Calculated properties

amorphous ternary oxide containing indium and gallium in a mole ratio of 1 to 5, O atom (bonded to 1 In and 2 Ga; 3.91 Å from the defect) at interstitial H (charge -1; as a hydroxyl; nearest metals Ga at 2.2 Å, Ga at 2.3 Å, In at 2.7 Å, Ga at 3.3 Å and Ga at 3.6 Å) / LAK on r2SCAN geometries (remark: such values missed their lab check; a learned potential made the glass; the structure isn't a minimum in HSE06; it may ionize in a larger cell; metals trap two of the electrons, and in HSE06 such forms are almost never as stable as charge +1) / nuclear quadrupole coupling constant C_Q of ¹⁷O: 4.90 MHz
amorphous ternary oxide containing gallium and zinc in a mole ratio of 2 to 1, O atom (bonded to 1 Ga and 3 Zn; 2.31 Å from the defect) at an O vacancy (charge +2; the missing O was bonded to 2 Ga and 1 Zn; nearest metals Ga at 2.1 Å, Zn at 2.1 Å, Ga at 2.5 Å, Zn at 2.8 Å and Ga at 3.1 Å) / LAK on r2SCAN geometries (remark: such values missed their lab check; a learned potential made the glass; includes a lasting rearrangement of the glass) / nuclear quadrupole coupling constant C_Q of ¹⁷O: 3.74 MHz
amorphous ternary oxide containing gallium and zinc in a mole ratio of 5 to 1, O atom (of a hydroxyl; neighbours Ga at 1.92 Å (which has 5 O), Zn at 2.04 Å (5 O); H at 0.963 Å; 0.96 Å from the defect) at interstitial H (charge -1; as a hydroxyl; nearest metals Zn at 2.5 Å, Ga at 2.5 Å, Ga at 2.5 Å, Ga at 2.6 Å and Ga at 2.8 Å) / r2SCAN (remark: such values missed their lab check; a learned potential made the glass; metals trap two of the electrons; includes a lasting rearrangement of the glass) / nuclear quadrupole coupling constant C_Q of ¹⁷O: -7.33 MHz / quadrupolar asymmetry parameter η_Q: 0.83
amorphous 3:2:1 indium-gallium-zinc oxide, O atom (bonded to 4 In and 1 Zn; 3.16 Å from the defect) at an O vacancy holding one H (charge +1; as H on metal; the missing O was bonded to 2 In, 1 Ga and 1 Zn; nearest metals Ga at 1.9 Å, Zn at 2.1 Å, In at 2.3 Å, In at 2.7 Å and In at 3.2 Å) / LAK on r2SCAN geometries (remark: such values missed their lab check; a learned potential made the glass) / nuclear quadrupole coupling constant C_Q of ¹⁷O: -1.91 MHz
amorphous ternary oxide containing gallium and zinc in a mole ratio of 1 to 1, O atom (bonded to 2 Ga and 2 Zn; 3.87 Å from the defect) at an O vacancy holding two H (charge +2; as one H on metal and a hydroxyl; the missing O was bonded to 2 Ga and 1 Zn; nearest metals Ga at 1.7 Å, Ga at 1.9 Å, Zn at 2.3 Å, Zn at 2.7 Å and Ga at 3.4 Å) / HSE06 on r2SCAN geometries (remark: such values missed their lab check; a learned potential made the glass) / nuclear quadrupole coupling constant C_Q of ¹⁷O: 2.89 MHz